monoclinic HfZrO4 (hafnium zirconate) (No. 7), H in an interstitial position (H_i), net spin 0 μB at charge +1 and 1 μB at charge 0; DFT (r2SCAN) (remark: one charge is never the lowest (negative U); the host also self-traps holes; such barriers missed their lab check, and real ones can be far lower); Eb,p (classical, CC diagram, q = 0 before capture): 1.65 eV
the gas-phase oxidative addition IrCp(CO) + NH3 → IrH(NH2)Cp(CO); r2SCAN-D4 on a saddle from the learned potential OrbMol-v2 (remark: not checked against measurements; DFT didn't confirm this saddle; strong spin-orbit coupling is left out); transition-state electronic energy relative to the separated reactants (triplet path): 129.3 kJ/mol
cubic C (carbon) (No. 227), O at a substitutional site (O_C), charge -1, spin 1/2, about Cs symmetry, nucleus: O with 2 C at 1.39 Å, part of the defect, 2.03 Å from the atom with the most spin; r2SCAN on HSE06 geometries; ¹⁷O quadrupole coupling constant: -12.4 MHz; net spin within the atom's Voronoi cell: 0.094 electrons
Si–O bond cleavage in Si(OSiH3)F2-OSiH3 (a cluster model of SiO2) by HCl in aqueous solution, 3 further explicit waters, etchant at 1 mol/L, its parts already together, a second alternative to the lowest path found, associative path; r2SCAN-D4/SMD//B3LYP-D4 (remark: this method missed its lab check); ΔG‡ at 25 °C (maximum rise in G from the reactants or any prior minimum): 106.5 kJ mol⁻¹